PBEsol on r2SCAN geometries predicts that Pd substituting for Cu at the (111) coherent twin boundary in Cu in Fm-3m (remark: not checked against measurements) has a segregation energy at the site closest to the fault plane (negative = bound) of 0.002 eV and a ΔE_seg (most favorable site near the fault, negative = segregation favored) of -0.001 eV. r2SCAN meta-GGA predicts that a Ga atom (bonded to 5 O; 2.68 Å from the defect) at interstitial H (charge -1; as a hydroxyl; nearest metals Zn at 2.5 Å, Zn at 2.6 Å, Ga at 2.7 Å, In at 2.8 Å and Ga at 3.0 Å) in amorphous In-Ga-Zn oxide (In:Ga:Zn = 2:1:1) (remark: not checked against measurements; a learned potential made the glass; the structure isn't a minimum in HSE06; metals trap two of the electrons, and in HSE06 such forms are almost never as stable as charge +1; includes a lasting rearrangement of the glass; without the cell's charged background, about 0.2 eV higher per unit of positive charge; with the core hole its sign may differ) has an initial-state Ga 1s binding energy relative to the average for gallium in the defect-free film of 0.19 eV and an initial-state contribution to the Ga 1s binding energy shift, referenced to the same atom with no defect present of 0.28 eV. ωB97M-V without VV10//ωB97X-D3(BJ) gives gaseous SiMe(OH)2 (name: dihydroxo(methyl)silicon) a net dipole moment of 1.38 D. transition-state theory on r2SCAN+rVV10 gives the reaction N-H* + AsH3 → N-AsH2* + H2 on amorphous Si3N4 with 4.3 NH2 and 4.3 NH per nm² (1.16 nm² cell, gas at 10 Pa) (remark: this method missed its lab check on sticking probabilities; its edge-sharing tetrahedra may be unusually reactive; one patch of a glass that a learned potential made; the saddle covers only part of the step; the slab has a lower form) a lg(A/s⁻¹) for the forward reaction of the adsorbed reactant, T = 250 °C of 11.0 and a lg(k/s⁻¹) for the reaction starting from the adsorbed state, 250 °C of -10.9. RPBE//rev-vdW-DF2 gives the reaction Ir(EtCp)(cod)* + O* → Ir(cyclo[C(CHCH3)CHCHCHCH])(cod)* + OH* on Ir(111) (cod: 1,5-cyclooctadiene) (remark: this method puts whole depositions too far uphill) a ΔE of reaction with adsorbates at infinite separation of -1.01 eV. HSE06-D3(BJ)//r2SCAN+rVV10 gives a neutral Ca atom on Ga's site in clean GaN(10-10) surface (1.32 nm² cell) (remark: r2SCAN+rVV10 missed its lab check) a segregation energy from the sixth atomic layer to the second atomic layer, negative if favourable of -0.50 eV, a total-energy difference E_3rd layer − E_6th layer of -0.66 eV and a ΔE(6→4), negative when favorable of -0.59 eV. r2SCAN+rVV10 predicts that a C atom (bonded to 2 O and C, and to Ru of the surface) of intact adsorbed CF3COOH on bare (0001)-oriented ruthenium surface (coverage 0.99 per nm²) has a shortest C–O bond length of 1.35 Å, a longest C–O bond length of 1.49 Å, a d(C–C) of 1.53 Å, a C–Ru(surf) bond length of 2.12 Å and a Δz above the uppermost heavy atom of the adsorbate-free surface of 1.9 Å. r2SCAN meta-GGA predicts that the Mg_{Hf}-H_{i} associate in baddeleyite-type HfO2 (in its lowest form at each charge) (remark: the pair may not be bound; not checked against measurements) has a ΔV_rel (q = -3, EF = EV) of 8.8 Å³, a relaxation volume of the defect with charge -3, electron chemical potential at the CBM of 6.1 Å³, a change in formation energy per unit tensile biaxial strain in the (001) plane for charge state -3 with the Fermi level at the valence band maximum of -148 meV/% and a strain derivative of the defect formation energy under uniaxial tension along [100], charge state -3, Fermi level at the VBM of -194 meV/%. DFT (PBEsol) predicts that Pca2₁ HfO2 with 12.5% Cr on cation sites, compensated by vacancies on 3.12% of O sites (stress-free, one quasi-random Hf28Cr4O62 cell) has a tr(ε^S)/3 (static, relative) of 22.1, an ε11^S (static, a = long axis) of 20.4, a b-axis static k value at fixed strain of 22.8 and a clamped static relative permittivity along the polar axis c of 23.1. PBEsol ΔSCF on r2SCAN+rVV10 geometries gives a Cl atom (in AlCl2; bonded to Al; accepting 2 H bonds from O) of the adsorbed product of the step O-H* + AlCl3 → O-AlCl2* + HCl on a-SiO2 with OH coverage of 4.1 nm⁻² (coverage 0.69 per nm²) (remark: its lab check passed, but had no case like this; one small patch, and a learned potential made the glass; the surface is metastable, as it has a lower form; the product may have lower forms) a Cl 2p3/2 core-electron binding energy (CEBE) from the adsorbate-free substrate's vacuum level on a scale anchored to one measured line of 205.47 eV. LDA on r2SCAN+rVV10 geometries gives a free-standing ZrO2 slab (parent phase: tetragonal P42/nmc, orientation: (110), cation layers: 4) (indexed on a 3.6 × 3.6 × 5.2 Å cell, with 2 H2O taken up on each face per 26 Å² cell) (remark: the same calculation in r2SCAN+rVV10 missed its lab check; the bare film was held to its symmetry) a ΔE per adsorbed H2O with respect to the clean film (negative when adsorption is favored) of -2.458 eV. r2SCAN meta-GGA gives an In atom (bonded to 5 O; 2.78 Å from the defect) at interstitial H (charge +1; as a hydroxyl; nearest metals In at 2.5 Å, In at 2.6 Å, In at 2.7 Å, In at 2.8 Å and In at 3.0 Å) in amorphous In2O3 (remark: not checked against measurements; a learned potential made the glass; without the cell's charged background, about 0.2 eV higher per unit of positive charge; with the core hole its sign may differ) an initial-state In 1s binding energy relative to the average for indium in the defect-free film of -0.07 eV and an initial-state contribution to the In 1s binding energy shift, referenced to the same atom with no defect present of -0.10 eV. r2SCAN+rVV10 gives a 4-atom silver nucleus on the clean GaN(10-10) surface (lowest heaped or upright form) a minimum Ag-Ag interatomic distance in the cluster of 2.59 Å, a d_min to surface N of 2.16 Å, a total Bader charge of the cluster of 0.20 e, a μ_spin(cluster), Hirshfeld of 0.0 μB and an energy to detach the cluster from the support with its shape held frozen (positive if bound) of 4.19 eV. ωB97M-V//ωB97X-D3(BJ) predicts that PH2(CF3)⁺(g) → PH(CF3)⁺(g, rearranged) + H(g) (remark: not checked against measurements) has a dissociation energy (T = 0 K) of 1.49 eV. rev-vdW-DF2 predicts that Cu_Al in Al3Sc(111) (Al/Sc-terminated, site depth 2.5 Å) (remark: this method missed its lab check on pure metals) has an E_f(Cu_Al) with respect to solid Cu and Al of 0.48 eV and a segregation energy E_seg with respect to the same type of site at a depth of 4.9 Å (negative if this site is favoured) of 0.18 eV. r2SCAN meta-GGA predicts that ZnO (P63mc) with Sb on 6.25% of the Zn sites (2.6×10²¹ cm⁻³) (periodic array of neutral dopants, at the undoped r2SCAN lattice, site symmetry 1, no spin-orbit coupling) (remark: not checked against measurements; another form is close in energy, and other methods may prefer it) has an electron Fermi energy (EF − Ec) with the donors replaced by host atoms and their electrons compensated by jellium of 1.785 eV.